At the HSE06 ΔSCF on r²SCAN+rVV10 geometries level, a C atom (bonded to 2 H, C and Zn; one of 2 alike) of intact adsorbed ZnEt2 on NH₂- and NH-covered beta-phase Si₃N₄(101̄0) (4.5 and 4.5 per nm², respectively) (coverage 0.76 per nm²) (remark: its lab check passed, but had no case like this) shows a core-level C 1s binding energy (from the vacuum level of the adsorbate-free surface, calibrated to one measured line) of 287.64 eV.
According to HSE06-D3(BJ)//r²SCAN+rVV10, the etch step *InF4 + HCl(g) → *InF4-Cl + H (on 1 F) (HCl splitting its H-Cl bond) on fluorinated bixbyite In2O3(111), with 10.1 F per nm² (1.78 nm² cell) (remark: not checked against measurements; a barrierless path may exist; the surface has many forms, and lower ones may exist) has an activation barrier (from the adsorbed state) of 0.02 eV and a transition-state energy (relative to the separated reactants) of -0.36 eV.